SG4 run on Cu2ZrSe3 (C2/m) finished: formation enthalpy = -0.75 eV per atom
WC run on RbAuSe (Cmcm, No. 63) (remark: doubtful: it includes the strain energy of another functional's geometry) finished: formation enthalpy = -0.68 eV per atom